Within harmonic transition-state theory on r2SCAN+rVV10//rev-vdW-DF2, the breakup of surface-bound CH3OH into adsorbed CH3 and OH fragments on the (0001) face of ruthenium already carrying 5.9 C2H5 per square nanometer (in-plane cell area 1.02 nm²) (remark: the same calculation in rev-vdW-DF2 missed its lab check on clean surfaces' barriers; the program warned about an electronic state; a lower path, on which other bonds change too, may exist) is found to have a log₁₀ of the forward rate constant kf (s⁻¹) at 200 °C of -10.6, a log₁₀ of the forward rate constant kf (s⁻¹) at 300 °C of -6.7, a log₁₀ of the forward rate constant kf (s⁻¹) at 400 °C of -3.9, a base-10 logarithm of the per-site reverse rate constant in s⁻¹ at 300 °C and unit coverages of -7.8 and a log10(sr) at 300 °C, with sr the reactive sticking coefficient without blocking by the layer of -19.0.
Within harmonic transition-state theory on rev-vdW-DF2, the breakup of surface-bound Ir(CH2CHCH2)3 into adsorbed Ir(CH2CHCH2)2 and CH2CHCH2 fragments on the (111) face of iridium already carrying 3.7 NH per square nanometer (in-plane cell area 1.61 nm²) (remark: this method missed its lab check on clean surfaces' barriers; the layer rearranges into a lower form than its reference; counts from the reactant's rearranged layer; the top may be too high, as its layer is in a higher form than the reactant's; the search may have missed a lower arrangement of the layer; DFT didn't follow the whole path; the saddle is mainly another motion than the bond's breaking; may be too fast, as any rise to the separated fragments isn't counted) is found to have a log₁₀ of the forward rate constant kf (s⁻¹) at 200 °C of 4.6, a log₁₀ of the forward rate constant kf (s⁻¹) at 300 °C of 6.1 and a log₁₀ of the forward rate constant kf (s⁻¹) at 400 °C of 7.2.